LAK on r²SCAN geometries gives a Ga atom (bonded to 4 O at 1.81 to 1.87 Å) (the higher in coupling of 2 such) in amorphous In-Ga-Zn oxide (In:Ga:Zn = 2:2:1) (defect-free, quenched sample 3) (remark: such values missed their lab check; a learned potential made the glass) a quadrupole coupling C_Q of ⁷¹Ga of -13.7 MHz.
GGA-PBEsol predicts that B-doped wurtzite Al0.75Sc0.25N with B on 8.33% of cation sites ((0001) epitaxial film, +2% biaxial strain, alloy modeled by one Al32Sc12B4N48 SQS) (remark: not checked against measurements) has a lattice constant a of 3.275 Å and a lattice constant c of 4.833 Å.
r²SCAN+rVV10 gives an inhibitor layer of 1,3-dimethylimidazol-2-ylidene (bound by IMe → C5H7N2* + ½ H2) on clean Mo(110) surface (inhibitor coverage 0.7 nm⁻² (molecules), 1.54 nm² cell) a work function of 3.94 eV.
r²SCAN on r²SCAN+rVV10 geometries gives a free-standing (110) film of 8 cation layers cut from monoclinic (P21/c) ZrO2 (with 3 H2O taken up on each face per 39 Å² cell) (remark: not checked against measurements; sensitive to the arrangement of H) a magnitude of the difference between its faces' vacuum levels of 0.01 eV.
PBEsol ΔSCF on r²SCAN+rVV10 geometries predicts that a surface Si atom (bonded to 4 Ti and Si, and to Al of the adsorbate; level with the adsorbate-free surface's top heavy atom) beside intact adsorbed AlEt3 on clean C54 TiSi2(001) surface (θ = 0.64 nm⁻²) (remark: its lab check passed, but had no case like this; the thin slab distorts; the surface is metastable, as it has a lower form) has a core-level Si 2p3/2 binding energy (from the Fermi level, calibrated to one measured line) of 99.19 eV and a core-level Si 2p3/2 binding-energy shift (relative to the substrate's own line) of 0.03 eV.
r²SCAN + T-matrix and Boltzmann transport predicts that Mg on C's site in 3C-SiC (F-43m) (charge +4, Mg relaxed off the site, like an interstitial beside a vacancy, no free-carrier scattering, 1e20 defects/cm³) (remark: this method missed its lab check on dopants that give free carriers; the defect's scattering is probably a little low; may not be converged in the phonon mesh) has a lattice thermal conductivity at 300 K (free paths limited by boundaries to 20 nm) of 26.0 W/(m K), a lattice thermal conductivity at 300 K (free paths limited by boundaries to 100 nm) of 50.5 W/(m K) and a lattice thermal conductivity at 300 K (free paths limited by boundaries to 1000 nm) of 78.0 W/(m K).
RPBE at r²SCAN's lattice predicts that substitutional sulfur next to oxygen at an interstitial site in Si (defect charge 0, Cs point symmetry) has a mean distance from O to 2 Si neighbours (for the defect's O, 64-site cell, one k-point) of 1.688 Å and a mean distance from S to 2 Si neighbours (for the defect's S, 64-site cell, one k-point) of 2.236 Å.
optB88-vdW//r²SCAN+rVV10 gives the reaction O-H* + Hf(MeCp)2Me(OMe) → O-Hf(MeCp)2Me* + MeOH (Hf(MeCp)2Me(OMe) = methoxo(methyl)bis(methylcyclopentadienyl)hafnium) on Cu2O(100) with a bridging OH density of 5.6 nm⁻², as a model of the native oxide on Cu (A = 1.43 nm² per cell) (remark: r2SCAN+rVV10 missed its lab check on barriers) an activation barrier (from the adsorbed state) of 0.70 eV and a transition-state energy (relative to the separated reactants) of -0.53 eV.